DFT results

| compound | space group | case | method | result |
|---|---|---|---|---|
| SrB$_{2}$O$_{4}$ | Pbcn, no. 60 | - | DFT-HSE06 | heat of formation -2.81 eV per atom |
| Y$_{4}$Si$_{9}$ | P-6, no. 174 | - | r²SCAN+rVV10 | shear modulus G 56 GPa; modulus of elasticity 139 GPa |
| delafossite CuCoO$_{2}$(11-20) surface | - | no spin | r²SCAN+U | specific surface energy 1.83 J/m^2 |
| LiMg$_{2}$AlV$_{4}$O$_{8}$ | I4/mmm, no. 139 | neutral missing vanadium atom, V-rich | r²SCAN+U | defect formation energy 0.47 eV |
| Ca$_{2}$Re$_{2}$O$_{7}$(010) surface | Cmc2$_{1}$, no. 36 | - | DFT-r2SCAN | specific surface energy 0.66 J/m^2 |
| CdNiIn$_{6}$V$_{8}$O$_{32}$ | P2/m, no. 10 | - | r²SCAN+U | volume per atom 13.2 Å³/atom |
| cubic MgZrF$_{6}$ | - | - | DFT-HSE06 | calculated E$_{g}$ 9.15 eV |
| Cs$_{3}$InTa$_{2}$F$_{14}$ | P2$_{1}$/m, no. 11 | - | DFT-r2SCAN | density 4.75 g/cm3; energy relative to competing phases 28 meV per atom; cohesive energy per atom 4.95 eV per atom |
| LaAsO$_{3}$ | P2$_{1}$/m, no. 11 | - | DFT-HSE06 | volume per atom 14.1 Å³/atom |
| MgNiIn | F-43m, no. 216 | - | DFT-r2SCAN | calculated E$_{g}$ 0.00 eV |
| Ag$_{4}$MnRu$_{3}$(SO$_{4}$)$_{8}$ | C2/m, no. 12 | - | DFT-r2SCAN | site magnetic moment (max.) 4.06 Bohr magnetons; saturation magnetisation μ_0M_s 0.02 T; energy of the lowest non-ferromagnetic order relative to the ferromagnetic state -11 meV per magnetic atom |
| NbIn32Sn16Te15 | P2 | - | r²SCAN+rVV10 | volume per atom 35.0 Å³/atom |